DFT results

formula  symmetry  functional  average volume per atom [Å³ per atom]
ordered Ge₀.₂₅Si₀.₇₅O₂  P2/m, No. 10  PBEsol  8.3